Calculated properties

amorphous Si75Y25 oxynitride with 40% N; r2SCAN+rVV10 (remark: a learned potential made the glass); ρ: 3.39 g cm⁻³